Simulation summary

- monoclinic ScGaN₂ (space group P2/m, no. 10), on the lattice of ScInN2: DFT (r2SCAN) effective mass of electrons 0.56 m₀
- monoclinic TaNbO₅ (space group Pm, no. 6), -2% uniaxial strain along [001]: DFT (PBE) computed VBM–CBM gap 2.09 eV
- rhombohedral iron tribromide (space group R3̄, no. 148), +2.4% biaxial strain in the (0001) plane: rVV10 (remark: without LO-TO splitting) top zone-centre optical mode 200 cm⁻¹
- orthorhombic VHf₂TaO₈ (space group Cmm2, no. 35): DFT (r2SCAN) density ρ 8.424 g cm⁻³, average nearest-neighbor distance 2.009 Å, unit-cell edge length a 6.693 Å, unit cell dimension b 6.730 Å, c 6.274 Å, average nearest-neighbor distance at the 6-coordinate Hf site 2.074 Å